Simulation summary

Crystal, Space group, Case, Functional, Remark, Substitution energy E_sub [eV]
In3Al2PSb4, Cm, "Si substituting for In (site 2 of 3), 1 in 9", optB88-vdW, doubtful: it includes the strain energy of another functional's geometry, 0.90
orthorhombic AgCNS, -, "point defect Bi(Ag), 1 in 8", DFT (LDA), doubtful: it includes the strain energy of another functional's geometry, 1.57
TaW3S5Se3, "P3m1, trigonal", "point defect Sb(W) (site 1 of 3), 1 in 9", MACE-MPA-0 (machine-learned potential), doubtful: it includes the strain energy of another functional's geometry, 4.50
Hf3Zr2C4N, R-3m, "P substituting for N, 1 in 4", DFT (r2SCAN), -, 2.76
NiAu3, "C2/m, monoclinic", "point defect Mn(Ni), 1 in 8", DFT (r2SCAN), doubtful: it includes the strain energy of another functional's geometry, -1.26
Cd5ZnSe5Te, "Pmm2, orthorhombic", "point defect Sb(Cd) (site 5 of 5), 1 in 10", r²SCAN+D3(BJ)-ATM, doubtful: it includes the strain energy of another functional's geometry, 2.96
CaPtAs, Pmc21, "Sc substituting for Ca (next to 4 As and 6 Pt), 1 in 8", DFT-PBEsol, -, 0.00
ordered Hf0.5Zr0.5Cr2, "F-43m, cubic", "point defect Mo(Cr), 1 in 16", BEEF-vdW, -, -0.03
PtTe, "R-3m, rhombohedral", "point defect I(Te), 1 in 26", DFT (LDA), doubtful: it includes the strain energy of another functional's geometry, -0.10
Nb2MoRu, Fm-3m, "Fe substituting for Mo, 1 in 8", r²SCAN+rVV10, -, 0.58
In6GaP3As4, "R3m, rhombohedral", "point defect Te(As) (site 4 of 4), 1 in 16", MACE-MPA-0 (machine-learned potential), -, 0.11
Hf3InN, "Cmcm, orthorhombic", "point defect Sn(In), 1 in 6", hybrid DFT (HSE06), -, -0.37
niobium(IV) selenide (NbSe2), "Cm, monoclinic", "point defect Sb(Se) (site 2 of 2), 1 in 24", r²SCAN+D3(BJ), -, 1.86
Sr4PBiO, "I4mm, tetragonal", "point defect Sb(Bi), 1 in 5", DFT-PBEsol, -, -0.29
wurtzite-derived beryllium silicon nitride, -, "vanadium substitutional on silicon, 1 in 8", SevenNet-0 (machine-learned potential), -, 1.96
β-molybdenum digermanide, "I4/mmm, tetragonal", "point defect Zn(Ge), 1 in 18", hybrid DFT (HSE06), doubtful: it includes the strain energy of another functional's geometry, 0.73